* asymmetric 35.4° Σ27 (1 -4 1)/(-11 -4 5) CSL boundary containing Al in place of Ni in CsCl-type NiAl, 1.92 antisite defects per nm², lowest-energy structure found: RPBE (remark: not checked against measurements) segregation energy averaged over the antisite atoms (from a substitutional site in bulk NiAl, negative = favourable) -1.49 eV